- ordered Sc0.6Al0.4N (010) surface [#71], slab thickness = 8.9 Å: DFT-PBE calculated energy band gap 0.9 eV
- Fe6Co4NiPt [C2/m]: DFT-PBEsol formation enthalpy 0.0 eV per atom
- CuPt (110) surface [#123], slab thickness = 7.8 Å: DFT (LDA) E_vac − EF 5.6 eV
- ordered SnS1.4Se0.6 [#8]: PET-OMAD-S+D3(BJ) (machine-learned potential) lowest q = 0 optical phonon frequency ν_opt (minus sign if imaginary) 33.42 1/cm